{"formula": "wurtzite aluminum nitride", "case": "complex formed by Ti incorporated on the Al sublattice and Zn incorporated on the Al sublattice, charge -1, spin 1/2, about Cs symmetry, nucleus: Al with 4 N at 1.84 to 1.90 Å, 3.12 Å from the atom with the most spin, mean of 2 alike", "xc": "HSE06 hybrid DFT", "remark": "the isotropic part lacks core polarization", "²⁷Al Fermi contact coupling A_iso [MHz]": 6.14, "axial part b of the aluminum-27 hyperfine interaction (A∥ = A_iso + 2b) [MHz]": 0.87}